DFT results

copper(I) azide (space group I4$_1$/amd); an optimally tuned hybrid (PBE-based, with a spin-orbit correction); theoretical excess of the least direct gap over the band gap, by the optimally tuned hybrid: 0.00 eV